We ran r²SCAN on CoPd8 (space group I4/mmm) and found that its energy of formation is -0.02 eV/atom.